Ziman's formula (on r²SCAN's electron-phonon coupling, with PBEsol's spin-orbit correction) predicts that hexagonal Sc4SbS3 (No. 194) has a (1/ρ)(dρ/dT) of the phonon-limited resistivity at room temperature in r2SCAN with any SOC correction of 0.372 % per K. Ziman's formula (on r²SCAN's electron-phonon coupling, with PBEsol's spin-orbit correction) gives orthorhombic ScHfB4 (No. 51) (spin-orbit: if heavy) a (1/ρ)(dρ/dT) of the phonon-limited resistivity at room temperature in r2SCAN with any SOC correction of 0.542 % per K. Ziman's formula (on r²SCAN's electron-phonon coupling, with PBEsol's spin-orbit correction) predicts that orthorhombic Ta5W4B2 (No. 65) has a (1/ρ)(dρ/dT) of the phonon-limited resistivity at room temperature in r2SCAN with any SOC correction of 0.385 % per K. Ziman's formula (on r²SCAN's electron-phonon coupling, with PBEsol's spin-orbit correction) predicts that tetragonal Zr2Pd3Hg (No. 99) has a (1/ρ)(dρ/dT) of the phonon-limited resistivity at room temperature in r2SCAN with any SOC correction of 0.351 % per K.